Within HSE06 on r²SCAN geometries, cleavage through a sheet of Cd on Al sites in the (10-10) plane of AlN in P63mc (wurtzite structure, 1.62 Cd per nm² or 1 per 4 primitive cells of the plane, neutral cell, cut between atomic planes 1.79 Å apart, with Al and N outermost on both sides) (remark: not checked against measurements; may depend on the slab's thickness) is found to have a change in the relaxed work of separation per Cd atom (its segregation energy from the crystal to the new surface, negative if it embrittles) of -2.21 eV, a relative change in the relaxed work of separation (from the pure crystal's) of -12.2 % and a relaxed work of separation (both faces together) of 4.10 J/m².